{"formula": "cubic MgAl2O4(110)/cubic ZnAl2O4(110) stack", "xc": "r2SCAN+rVV10", "ideal work of separation [J m⁻²]": 4.82, "minimum interfacial distance [Å]": 1.91, "interface dipole [eV]": -1.06}